Computed values

compound	space group	case	method	remark	result
Nb-doped 2H-MoTe2 (P63/mmc) with 2% of Mo sites substituted (2.6×10²⁰ cm⁻³)	-	layered bulk, neutral dopants in a periodic supercell, undoped r2SCAN+rVV10 lattice parameters, without SOC	r2SCAN on r2SCAN+rVV10 geometries	not checked against measurements	shift of the valence band edge on doping (aligned at the host's cores) 0.028 eV; spectral weight kept by the valence band edge 97 %; share of the valence band edge on Nb 2.2 %; shift of the conduction band edge on doping (aligned at the host's cores) 0.013 eV; spectral weight kept by the conduction band edge 99 %; share of the conduction band edge on Nb 0.5 %
hexagonal La2O3	P-3m1	Al on La's site next to interstitial O, charge +1, spin 1/2, about C1 symmetry, nucleus: O with 1 Al at 1.83 Å and 3 La at 2.49 to 2.58 Å, 2.4 Å from the atom with the most spin	PBEsol on HSE06 geometries	-	isotropic ¹⁷O hyperfine coupling a -19.2 MHz; axial ¹⁷O hyperfine coupling b (A∥ = a + 2b) -22.5 MHz; quadrupole coupling eQVzz/h of ¹⁷O -1.51 MHz; net spin on the atom (in its Voronoi cell) 0.145 electrons
TaP	I41md	free-standing 0.57 nm thick (001) film, 4 atomic layers, unlike faces with the top one Ta-terminated, with 9 F atoms/nm² adsorbed in an ordered layer on the top face, 300 K, current along the less conductive in-plane <100> axis	PBEsol on rescaled r2SCAN geometries	not checked against measurements; for the clean film: functionals differ widely on its moments	ratio to the clean film's ballistic conductance (along the same crystal direction) 0.535
bare rutile SnO2(110)	-	ordered monolayer of the phosphonic acid C8H19O3P (R-PO(OH)2 → RPO3H* + H*, R = octyl, H* on a surface anion)	optB88-vdW on rev-vdW-DF2 geometries	not checked against measurements; sensitive to the slab's thickness; a small difference, which magnifies errors; at one density or more, a proton has passed between the heads, so the equation gives their average form; at one density or more, protons moved, so the layer isn't quite the equation's product	reaction energy per added molecule (on going from 2.33 to 3.11 per nm², negative if favourable) -3.2 eV